Computed values

Zn on Ga's site at the Ga core of the 90° Shockley partial in GaAs (F-43m) (Burgers vector 1/6⟨112⟩, line along ⟨110⟩, glide plane (111), core structure: glide set, with the double-period reconstruction, one defect per 16.0 Å of line) was studied in r2SCAN (remark: this method missed its lab check in Si; includes the potential of a charged line, which depends on the cell), where its defect–dislocation interaction energy at E_F = E_g/2 above the VBM, attraction counted as positive, charge +1 at the core and -1 in bulk equals 0.15 eV and its dislocation binding energy of the defect with charge -1, positive if attractive equals -0.05 eV. Within RPBE on PBEsol geometries, Rh-site Mn impurity at the 60° dislocation (b = 1/2⟨110⟩) in Rh (Fm-3m) (slip vector 1/2⟨110⟩ on (111), line sense along ⟨110⟩, one defect per 8.0 Å of dislocation length) (remark: the same calculation in r2SCAN missed its lab check in other metals) is found to have a defect–dislocation interaction energy, with attraction counted as positive of 0.13 eV. Gold replacing molybdenum at the pure edge (1/2)⟨111⟩ dislocation in Mo (Im-3m) (slip vector 1/2⟨111⟩ on (110), line sense along ⟨112⟩, one defect per 7.7 Å of dislocation length) was studied in PBEsol (remark: the same calculation in r2SCAN missed its lab check in other metals), where its defect–dislocation interaction energy, with attraction counted as positive equals 1.05 eV. B on Si's site at the 90° Shockley partial in Si (Fd-3m) (Burgers vector 1/6⟨112⟩, line along ⟨110⟩, glide plane (111), core structure: glide set, with the double-period reconstruction, one defect per 15.4 Å of line) was studied in HSE06 on r2SCAN geometries (remark: the same calculation in r2SCAN missed its lab check), where its dislocation binding energy of the defect with charge -1, positive if attractive equals 0.40 eV. N-site S at an a+c mixed threading dislocation (TMD) in GaN (P6_3mc) (1/3⟨11-23⟩(1-100) slip system, dislocation line along [0001], lowest-energy core configuration found, 1 defect per 10.4 Å of dislocation length) was studied in r2SCAN (remark: this method missed its lab check in Si; may not be converged with the cell's size), where its dislocation binding energy of the defect with charge +1, positive if attractive equals 1.92 eV. Within r2SCAN, H interstitial at the Si-core 30° basal Shockley partial dislocation in SiC (P6_3mc) (4H polytype, Burgers vector 1/3⟨1-100⟩, line along ⟨11-20⟩, glide plane (0001), core structure: glide set, with its core atoms paired along the line, one defect per 12.3 Å of line) (remark: this method missed its lab check in Si) is found to have a dislocation binding energy of the defect with charge +1, positive if attractive of 1.55 eV, a dislocation binding energy of the defect with charge 0, positive if attractive of 1.33 eV and a dislocation binding energy of the defect with charge -1, positive if attractive of 0.27 eV. Within RPBE on PBEsol geometries, Hf on Ta's site at the 1/2⟨111⟩ edge dislocation in Ta (Im-3m) (Burgers vector 1/2⟨111⟩, line along ⟨112⟩, glide plane (110), one defect per 8.0 Å of line) (remark: the same calculation in r2SCAN missed its lab check) is found to have a defect–dislocation interaction energy, with attraction counted as positive of 0.50 eV. Ti_Ru at the prismatic ⟨a⟩ edge dislocation in Ru (P6_3/mmc) (1/3⟨11-20⟩(1-100) slip system, line direction ξ = [0001], 1 defect per 8.5 Å of line length) was studied in RPBE on PBEsol geometries (remark: the same calculation in r2SCAN missed its lab check in other metals), where its defect–dislocation interaction energy, with attraction counted as positive equals 1.07 eV. Within RPBE on PBEsol geometries, platinum replacing copper at the pure edge (1/2)⟨110⟩ dislocation in Cu (Fm-3m) (slip vector 1/2⟨110⟩ on (111), line sense along ⟨112⟩, one defect per 8.7 Å of dislocation length) (remark: the same calculation in r2SCAN missed its lab check) is found to have a defect–dislocation interaction energy, with attraction counted as positive of 0.08 eV. Within RPBE on PBEsol geometries, Nb_W at a ⟨100⟩-type edge dislocation in W (Im-3m) (b = ⟨100⟩, ξ ∥ ⟨011⟩, (011) glide plane, defect repeated periodically every 8.9 Å along the line) (remark: the same calculation in r2SCAN missed its lab check) is found to have a defect–dislocation interaction energy, with attraction counted as positive of 0.48 eV. Lithium interstitial at the 30° Shockley partial in Ge (Fd-3m) (Burgers vector 1/6⟨112⟩, line along ⟨110⟩, glide plane (111), core structure: glide set, with its core atoms paired along the line, one defect per 16.1 Å of line) was studied in dielectric-dependent r2SCAN hybrid on r2SCAN geometries (remark: the same calculation in r2SCAN missed its lab check in Si; an electronic state is unsure), where its dislocation binding energy of the defect with charge +1, positive if attractive equals 0.37 eV. Ir-site Cr impurity at the 60° dislocation (b = 1/2⟨110⟩) in Ir (Fm-3m) (slip vector 1/2⟨110⟩ on (111), line sense along ⟨110⟩, one defect per 8.1 Å of dislocation length) was studied in RPBE on PBEsol geometries (remark: the same calculation in r2SCAN missed its lab check in other metals), where its defect–dislocation interaction energy, with attraction counted as positive equals 0.23 eV.